Computed values

monoclinic HfO2 (P21/c), Sr on Hf's site next to Ta on Hf's site, charge 0, spin 1/2, about C1 symmetry, nucleus: O with 2 Hf at 2.03 to 2.09 Å, 1 O at 2.08 Å and 1 Sr at 2.37 Å, with the most spin by HSE06 hybrid DFT → isotropic ¹⁷O hyperfine constant A_iso -54.7 MHz, electron–nuclear dipolar coupling constant T for ¹⁷O (A∥ = A_iso + 2T) -89.4 MHz, CQ(¹⁷O) -8.91 MHz, EFG asymmetry parameter η 0.30, net spin within the atom's Voronoi cell 0.547 electrons, Ns↑ − Ns↓ in the atom's PAW sphere 0.010 electrons